hybrid DFT (HSE06) predicts that a lanthanum-for-hafnium substitution (La_Hf) in hafnon (hafnium orthosilicate) (net spin moment: 1 μB for charge 0, 0 μB for charge -1) has a mass-weighted displacement ΔQ between charge states 0 and -1 of 3.78 amu^½ Å and a maximum ionic displacement between the 0 and -1 charge states of 0.45 Å.
DD-r2SCAN gives interstitial Fe in alpha-Al2O3 in R-3c (net spin 2 μB at charge +4 and 1 μB at charge +3) (remark: an unsure charge correction) a mass-weighted displacement ΔQ between charge states +4 and +3 of 1.02 amu^½ Å and a maximum ionic displacement between the +4 and +3 charge states of 0.06 Å.